1. lead fluoroberyllate (space group I-4, no. 82): r2SCAN+rVV10 formation energy -3.04 eV/atom
2. Sr3H3I2Br (space group P4/nmm, no. 129): r2SCAN+rVV10 density 4.52 g/cm³, cohesive energy 3.38 eV/atom
3. Cu3TaSe3S (space group R3m, no. 160): GGA-PBE formation energy -0.55 eV/atom
4. KGe3TaO9 (space group P-6c2, no. 188): r²SCAN largest coupling of a longitudinal thickness vibration 0.0 %, largest longitudinal piezoelectric strain coefficient 0.7 pC/N, largest longitudinal piezoelectric stress coefficient 0.06 C/m², largest transverse coefficient e31,f of a clamped film 0.07 C/m², largest longitudinal piezoelectric voltage coefficient 9.0 mV m/N, largest harvesting figure e31,f²/ε 0.1 GPa